First-principles data

Calculations on CrTiCN [Cm] with revTPSS yield a total magnetic moment per atom of 0.0 μB per atom.